Calculated properties

compound	system	functional	shortest bond from the adsorbed Sb to the surface's In [Å]	shortest bond from the adsorbed Sb to the surface's P [Å]
(2 × 2) reconstruction of H-covered InP(001)	reaction Sb2(g) → Sb2* (adsorption of a growth species), one H on every surface dimer, 1.39 nm² simulation cell	r2SCAN+rVV10	3.00	2.54